{"formula": "ZrBr4* + AlH3* → AlH3Br* + ZrBr3* over Al-terminated ZrAl3(110) in the D0_23 structure", "xc": "rev-vdW-DF2", "remark": "the barrier may be too low, as DFT didn't follow the whole path; a much lower path may exist", "Zr-Br distance in the transition state (breaking bond) [Å]": 3.03, "Br-Al distance in the transition state (forming bond) [Å]": 2.57, "magnitude of the transition state's imaginary frequency (rigid slab) [cm-1]": 9, "net Bader charge on the adsorbate in the transition state [e]": -1.91, "zero-point correction to the forward barrier [eV]": -0.02}